Computed values

1. α-Al$_2$O$_3$ (#167), nitrogen–nitrogen complex (N$_{\mathrm{O}}$–N$_{\mathrm{O}}$), charge -1, spin 1/2, about C1 symmetry, nucleus: N with 4 Al at 1.84 to 1.99 Å, part of the defect, 2.61 Å from the atom with the most spin: HSE06 principal ¹⁴N hyperfine value (smallest in size) 5.34 MHz, principal ¹⁴N hyperfine value (middle in size) 5.46 MHz, principal ¹⁴N hyperfine value (largest in size) 45.0 MHz, core-polarization part of the isotropic ¹⁴N hyperfine coupling -12.9 MHz
2. wurtzite GaN (P63mc), Cr on Ga's site, charge 0, spin 3/2, about C1 symmetry, nucleus: N with 3 Ga at 1.95 Å and 1 Cr at 1.96 Å, 1.96 Å from the atom with the most spin: HSE06 principal ¹⁴N hyperfine value (smallest in size) -2.96 MHz, principal ¹⁴N hyperfine value (middle in size) -3.56 MHz, principal ¹⁴N hyperfine value (largest in size) -5.52 MHz, core-polarization part of the isotropic ¹⁴N hyperfine coupling 0.49 MHz
3. beta-Si$_3$N$_4$, nitrogen vacancy (V$_{\mathrm{N}}$), charge 0, spin 1/2, on the N site with 3 Si at a mean 1.73 Å, about Cs symmetry, nucleus: N with 3 Si at 1.73 to 1.74 Å, 1.74 Å from the atom with the most spin, mean of 2 alike: HSE06 principal ¹⁴N hyperfine value (smallest in size) 15.5 MHz, principal ¹⁴N hyperfine value (middle in size) 15.7 MHz, principal ¹⁴N hyperfine value (largest in size) 22.4 MHz, core-polarization part of the isotropic ¹⁴N hyperfine coupling -1.77 MHz
4. AlN, vacancy–carbon complex (V$_{\mathrm{N}}$–C$_{\mathrm{N}}$), charge +3, spin 1/2, about Cs symmetry, nucleus: N with 4 Al at 1.88 to 1.92 Å, 3.08 Å from the atom with the most spin, mean of 2 alike: HSE06 principal ¹⁴N hyperfine value (smallest in size) 2.70 MHz, principal ¹⁴N hyperfine value (middle in size) 2.72 MHz, principal ¹⁴N hyperfine value (largest in size) 13.3 MHz, core-polarization part of the isotropic ¹⁴N hyperfine coupling -3.39 MHz
5. Si2N2O (Cmc21), P on Si's site, charge -2, spin 1/2, about C1 symmetry, nucleus: N with 2 Si at 1.72 Å and 1 P at 1.76 Å, 1.76 Å from the atom with the most spin: HSE06 (remark: this charge is never the stable one) principal ¹⁴N hyperfine value (smallest in size) -0.98 MHz, principal ¹⁴N hyperfine value (middle in size) -1.80 MHz, principal ¹⁴N hyperfine value (largest in size) 6.62 MHz, core-polarization part of the isotropic ¹⁴N hyperfine coupling -2.39 MHz
6. baddeleyite-type HfO$_2$, nitrogen–hydrogen complex (N$_{\mathrm{i}}$–H$_{\mathrm{i}}$), charge +1, spin 1/2, about C1 symmetry, nucleus: N with 1 H at 1.05 Å, 1 O at 1.35 Å and 4 Hf at 2.18 to 2.83 Å, part of the defect and with the most spin: HSE06 (remark: this charge is never the stable one) principal ¹⁴N hyperfine value (smallest in size) -6.37 MHz, principal ¹⁴N hyperfine value (middle in size) -7.48 MHz, principal ¹⁴N hyperfine value (largest in size) 109 MHz, core-polarization part of the isotropic ¹⁴N hyperfine coupling -38.4 MHz